Simulation summary

BiScO4 (space group P2/c) by r2SCAN, an upper bound → ferroelectric double-well depth 0.0 meV atom⁻¹, polarization switching barrier 0.0 meV atom⁻¹